First-principles data

Compound & Space group & System & Theory & Result \\
\hline
NbBiO$_{4}$ & Pnna, No. 52 & - & DFT-PBEsol & ΔH$_{f}$ -2.17 eV/atom \\
Rb5Ba4Ta4O16 & Cmmm & - & r2SCAN+rVV10 & volume 18.9 Å³/atom \\
GaHf$_{3}$C$_{2}$ & P6$_{3}$/mmc, No. 194 & (0001) facet, slab: large & RPBE & RPBE ΔE$_{ads}$(*H) -1.28 eV \\
NbTaTi$_{2}$HfC$_{5}$ & Imm2, No. 44 & - & DFT (r2SCAN) & ρ 9.14 g/cc; cohesive energy 7.71 eV/atom; N(E$_{F}$) 0.271 per eV per atom \\
HfSc$_{2}$HgS$_{6}$ & I4$_{1}$/amd, No. 141 & - & DFT (r2SCAN) & compression modulus 58 GPa \\
Hf$_{6}$Ba$_{8}$O$_{19}$ & P4/nmm, No. 129 & - & DFT (r2SCAN) & ρ 7.63 g/cc; energy relative to competing phases 10 meV atom⁻¹; cohesive energy 6.77 eV/atom; N(E$_{F}$) 0.02 per eV per atom \\
SrCa2Pb4S7 & P1 & - & hybrid DFT (HSE06) & calculated minimum vertical gap between the valence and conduction bands 2.42 eV \\
ordered Cs$_{0.5}$Na$_{0.5}$Ca$_{3}$GeAs & P2/m, No. 10 & - & DFT (r2SCAN) & rigidity modulus 11 GPa; E 29 GPa \\